Simulation summary

AsFPSb2 in C2/m, ε_biax = +2% in the (001) plane, all other strains zero by PBE+D3(BJ) -> calculated band-gap energy 0.0 eV
CoCuSi2As2 in R3m by AM05 -> density of states N(E) averaged over approximately EF ± 0.2 eV 0.555 states/eV per atom
La4LuO12Sc3 in P-1, under +4.5% shear between [010] and [100] by mBJ (remark: doubtful) -> hole effective mass (harmonic mean over directions) 1.905 m_0
AlAu2Mg in P63/mmc, -3% uniaxial strain parallel to [0001] by PBE -> tension-positive uniaxial stress -4.826 GPa
WFeZn2 in P4/mmm, on the lattice of CrFeZn2 by PW91 -> density of states N(E) averaged over approximately EF ± 0.2 eV 0.769 states/eV per atom, mean Fermi velocity ⟨vF⟩ 3.569 10⁵ m/s, degree of spin polarisation around EF -27.92 %, highest spin moment of any atom 2.007 μ_B
Hg3Sb2 in Pn-3m by PBE -> formation enthalpy 0.2 eV per atom
HfO6PbSnSr in Pmmm, under 12 GPa by MACE-MPA-0 (machine-learned potential) (remark: without LO-TO splitting) -> top zone-centre optical mode 861 cm-1
ordered W0.5Mo0.5Co3 in P-6m2 by EAM (force field) -> cell volume per atom 12 Å³ per atom
ordered AlSb0.75P0.25 in P-43m by PET-OMAD-S (machine-learned potential) -> empirical-model Hv 4.460 GPa, speed of sound (longitudinal, polycrystalline) 4.967 km s⁻¹, vt (polycrystal) 2.744 km s⁻¹, Debye characteristic temperature from elastic data 304.7 K
Ga3In9S5Se6Te in P31m, (0001) in-plane biaxial strain of -3% by PET-OMAD-S+D3(BJ) (machine-learned potential) -> energy difference ΔE with respect to the unstrained lattice 14.18 meV per atom, direction-averaged in-plane stress σip (positive for tension) -3.101 GPa
ZrWAg2S4 in P3m1 by PET-OMat-S+D3(BJ) (machine-learned potential) (remark: without LO-TO splitting) -> top zone-centre optical mode 412 cm-1
Al7Cu3Ir2Ru2 in P4mm, (100) in-plane biaxial strain of -2.4% by PBE -> cell volume per atom 13 Å³ per atom
BiLa2O6Ti in R3 by SevenNet-0 (machine-learned potential) (remark: without LO-TO splitting) -> top zone-centre optical mode 580 cm-1
LaYTa2O8 in P2 by r2SCAN (remark: doubtful: it includes the strain energy of another functional's geometry) -> formation enthalpy -3.6 eV per atom
gold(I) bromide, 2D sheet by HSE06 -> electron affinity χ 3.0 eV
HfSSe, 2D sheet, ε_biax = +0.8% in plane by HSE06@PBE -> calculated min. direct gap 1.800 eV
Hf4AuCuAl6 in C2/m, +1% biaxial strain in the (001) plane by PET-OMat-S (machine-learned potential) -> energy difference ΔE with respect to the unstrained lattice 2.748 meV per atom, direction-averaged in-plane stress σip (positive for tension) 2.537 GPa
ordered In2Sn0.5Si0.5O5 in Amm2 by HSE06@PBE -> calculated band-gap energy 2.9 eV
TaGe2Sb in P3m1 by rev-vdW-DF2 -> cell volume per atom 25 Å³ per atom
hafnium oxide in Fm-3m, constrained to the CeO2 lattice by vdW-DF-cx+U -> Poisson's ratio from the Hill-averaged bulk and shear moduli 0.280; vs expt.: unstrained HfO2 (phase not stated): Poisson's ratio = 0.2
chalcopyrite zinc germanium phosphide, +1.5% uniaxial strain parallel to [001] by PBEsol -> effective mass of electrons 0.34 m_0
Ge4Ni3Pt in Cmmm by LAK (remark: doubtful: it includes the strain energy of another functional's geometry) -> formation enthalpy 0.1 eV per atom
Al3As7Ga3In in Cm by rSCAN -> hole effective mass (harmonic mean over directions) 0.189 m_0
AlBiSe3 in R3c by PBE -> calculated min. direct gap 1.089 eV